{"compound": "triclinic GaY₃Se₄S₂", "space_group": "#1", "system": "+3.6% biaxial strain in the (001) plane", "method": "GGA-PBEsol", "average volume per atom [Å3/atom]": 25.1}
{"compound": "orthorhombic ordered Sr₀.₅Ca₀.₅F₂", "space_group": "#63", "method": "r²SCAN", "calculated energy gap [eV]": 6.14}